DFT results

Formula, Space group, Functional, Minimum Ni–Si interatomic distance [Å], Shortest Ni–Ni distance [Å], Minimum Tb–Ni interatomic distance [Å]
TbNi10Si2, "P4/nmm, No. 129", r²SCAN, 2.29, 2.37, 2.86